First-principles data

Compound & Case & Method & net spin magnetic moment per cell [μB] & Largest local spin magnetic moment μ_spin [μB] \\
\hline
Ruddlesden–Popper Sr2FeO3F & oxygen-site nitrogen (N(O)) (next to 1 Fe), 16.7% N-doped & DFT (PBE) & 7.656 & 3.525 \\